First-principles data

Within PBEsol, rhombohedral MnCuS₂ (space group R3̄m) (at the lattice parameters of MnPdS₂) is found to have a mean nearest-neighbor separation of 2.238 Å and an average nearest-neighbor distance at the 2-coordinate Cu site of 2.224 Å.
Within r²SCAN, Ga4NP3 (space group P3m1) (+2% uniaxial strain along [1-100], other dimensions held) is found to have a mean nearest-neighbor separation of 2.211 Å, a shortest center-to-vertex distance in the N coordination polyhedron of 1.963 Å and a longest N–X distance (X = first-shell neighbor) of 2.283 Å.
Within r²SCAN, trigonal TiNiCuAl (space group P3̄m1) (at the lattice parameters of HfNiCuAl) is found to have a mean nearest-neighbor separation of 2.491 Å and an average nearest-neighbor distance at the 14-coordinate Ti site of 2.873 Å.
Within r²SCAN, LaNi2C4 (space group I41/amd) (on the lattice of LaNi2O4) is found to have a mean nearest-neighbor separation of 1.942 Å and an average nearest-neighbor distance at the 2-coordinate C site of 1.880 Å.
Ca2Cu2CoO2S2 (space group I4/mmm) (on the lattice of Sr2Cu2CoO2S2) was studied in PBEsol, where its mean nearest-neighbor separation equals 2.263 Å and its average nearest-neighbor distance at the 4-coordinate Ca site equals 2.506 Å.
monoclinic Co₄Cu₅Ni (space group P2/m) (under uniaxial strain of +1.6% in the [100] direction, other dimensions fixed) was studied in r²SCAN, where its mean nearest-neighbor separation equals 2.440 Å, its shortest center-to-vertex distance in the Cu coordination polyhedron equals 2.442 Å and its longest Cu–X distance (X = first-shell neighbor) equals 2.590 Å.
cubic Li₃Ga (space group Fm3̄m) was studied in r²SCAN (remark: doubtful), where its mean nearest-neighbor separation equals 2.732 Å, its lattice constant a equals 6.308 Å and its average nearest-neighbor distance at the 8-coordinate Li site equals 2.732 Å.
Within HSE06, tetragonal Cs₃Ag₂I (space group P4/mmm) (under uniaxial strain of +3% in the [100] direction, other dimensions fixed) is found to have a mean nearest-neighbor separation of 4.010 Å, a shortest center-to-vertex distance in the Ag coordination polyhedron of 3.997 Å and a longest Ag–X distance (X = first-shell neighbor) of 4.741 Å.